{"formula": "Zn3TeS2", "sg": "I212121", "xc": "DFT-PBEsol", "formation enthalpy [eV atom⁻¹]": -0.48}
{"formula": "ZrNi2Cu3", "sg": "P6/mmm", "xc": "DFT-PBEsol", "formation enthalpy [eV atom⁻¹]": -0.19}
{"formula": "SrAlSi2", "sg": "P-3m1", "xc": "SG4", "formation enthalpy [eV atom⁻¹]": -0.33}
{"formula": "LiMoCl6", "sg": "R-3", "xc": "DFT (r2SCAN)", "formation enthalpy [eV atom⁻¹]": -1.26}
{"formula": "ScInGaAl3P6", "sg": "P3", "xc": "r2SCAN+D3(BJ)-ATM", "formation enthalpy [eV atom⁻¹]": -0.66}
{"formula": "InRh2Cd", "sg": "Fm-3m", "xc": "MACE-MPA-0 (machine-learned potential)", "formation enthalpy [eV atom⁻¹]": -0.32}
{"formula": "ZrTaN2", "sg": "P-62m", "xc": "MS2", "remark": "doubtful: it includes the strain energy of another functional's geometry", "formation enthalpy [eV atom⁻¹]": -1.27}
{"formula": "PtHf2SSe5", "sg": "P3m1", "xc": "hybrid DFT (HSE06)", "remark": "doubtful: it includes the strain energy of another functional's geometry", "formation enthalpy [eV atom⁻¹]": -1.22}